Calculated properties

formula & system & theory & remark & result \\
\hline
hydroxylated (-111) surface of monoclinic HfO2 with 2.3 terminal and 2.3 bridging OH groups per nm² & N atom (in C4H12N2Sn; bonded to 2 C and Sn, and to Hf of the surface) of the adsorbed product of the step O-H* + O-Sn(NMe2)3* → (O)2Sn(NMe2)2* + HNMe2 (earlier: Sn(NMe2)4 binds at O-H and loses NMe2 as HNMe2), at a coverage of 0.76/nm² & PBEsol ΔSCF on r2SCAN+rVV10 geometries & its lab check passed, but had no case like this; the product may have lower forms & N 1s core-level binding energy (CLBE, from the surface's pre-adsorption vacuum level, aligned to one measured peak) 403.77 eV \\
hydroxylated monoclinic ZrO2(-111), with 4.5 bridging OH per nm² & N atom (in C4H12HfN2; bonded to 2 C and Hf; accepting an H bond from O) of the adsorbed product of the step O-H* + O-Hf(NMe2)3* → (O)2Hf(NMe2)2* + HNMe2 (earlier: Hf(NMe2)4 binds at O-H and loses NMe2 as HNMe2), coverage 0.75 per nm² & r2SCAN ΔSCF on r2SCAN+rVV10 geometries & its lab check passed, but had no case like this; the product may have lower forms & N 1s core-level binding energy (CLBE, from the surface's pre-adsorption vacuum level, aligned to one measured peak) 402.34 eV \\
pristine TiN (100) facet & N atom (in C4H10N; bonded to H and C, and to Ti of the surface) of the adsorbed product of the step SiH2(NHtBu)2 → SiH2(NHtBu)* + NHtBu*, at a coverage of 0.86/nm² & PBEsol ΔSCF on r2SCAN+rVV10 geometries & its lab check passed, but had no case like this; the program warned about the relaxation's electronic state; the product may have lower forms; the hole is probably overscreened in this small cell & N 1s core-level binding energy (CLBE, Fermi-level reference, aligned to one measured peak) 397.72 eV; N 1s binding energy shift relative to the substrate peak 0.29 eV \\
clean β-Si3N4(0001) surface & surface N atom (bonded to 3 Si, and to Si of the adsorbate; 1.5 Å below the adsorbate-free surface's top heavy atom) beside the adsorbed product of the step SiCl3* → SiCl2* + Cl* (earlier: Si2Cl6 dissociates at its bond to SiCl3; SiCl3 = trichlorosilyl), at a coverage of 0.67/nm² & PBEsol ΔSCF on r2SCAN+rVV10 geometries & its lab check passed, but had no case like this; the surface is metastable, as it has a lower form; the product may have lower forms & N 1s core-level binding energy (CLBE, from the surface's pre-adsorption vacuum level, aligned to one measured peak) 403.94 eV; N 1s binding energy shift relative to the substrate peak 1.13 eV \\